First-principles data

## In$_{2}$Se$_{5}$ [C2/m, no. 12]
rev-vdW-DF2 results
formation energy per atom: -0.32 eV atom⁻¹

## GaTaO4 [Pnc2], (110) surface
r2SCAN meta-GGA results
surface energy per unit area: 1.64 J/m2

## Gd$_{4}$SiS$_{3}$(01-18) slab [R-3m, no. 166]
r2SCAN meta-GGA results
WF: 2.90 eV

## chalcopyrite cadmium tin phosphide [I-42d, no. 122]
HSE06, on the structure from r²SCAN results
optical dielectric constant ε$_{∞}$ calculated with HSE06: 9.74
experiment: electronic permittivity = 10 (chalcopyrite, 300 K, unpolarized, infrared)